Simulation summary

| Compound | Symmetry | System | Theory | Remark | WF [eV] |
|---|---|---|---|---|---|
| AgLa₂Sn₂ | - | (100) thin film, film thickness ~8 Å, plane indexed on the ordered lattice, Y replacing the outermost La atoms | v2-sregTM | - | 3.32 |
| AsSc₂(001) slab | P4/nmm, #129 | film 7.4 angstroms in thickness | r2SCAN+D3(BJ)-ATM | - | 2.36 |
| CNTa₂(112̄0) slab | P6̄m2, #187 | film 8.9 angstroms in thickness | PBEsol | - | 4.44 |
| V4Mo | - | (0001) film, about 9 Å thick ({111} on the underlying cubic axes) | HSE06 | - | 3.71 |
| MgScRhZn | F-43m | (110) surface, 11.3 Å film | r2SCAN | - | 3.89 |
| CoGaY(101̄0) slab | P6̄2m, #189 | film 6.0 angstroms in thickness | HSE12s | - | 3.07 |
| Al12Si | Im-3 | (001) surface, 11.4 Å film | LDA | - | 4.11 |
| AsAuLa(112̄0) slab | P6₃/mmc, #194 | film 6.6 angstroms in thickness | vdW-DF | - | 3.35 |
| Al₄Co₃Cu(110) slab | P2/m, #10 | film 6.9 angstroms in thickness | r2SCAN+rVV10 | - | 4.69 |
| Au₄GaSb₂Sn(100) slab | I4/mmm, #139 | film 14.0 angstroms in thickness | r2SCAN | - | 4.55 |
| Sc4C2F | R-3m | (11-20) surface, 4.9 Å film | r2SCAN | - | 2.99 |
| CoPtNi3 | R3m | (11-20) surface, 7.7 Å film | r2SCAN | - | 4.52 |
| Ta3WSe8 | - | neutral Se vacancy (site 3 of 4) in a sheet, 36-atom cell | r2SCAN | doubtful: a label or description may not fit the structure that was computed | 5.53 |
| AuNi₂PtSc₄(101̄0) slab | R3̄m, #166 | film 3.9 angstroms in thickness | r2SCAN | - | 3.12 |
| PdNiTe | Pnma | (010) surface, 7.5 Å film | PBEsol | - | 4.73 |
| BiSbSnZn(112̄0) slab | R3m, #160 | film 6.8 angstroms in thickness | r2SCAN+SOC | - | 4.67 |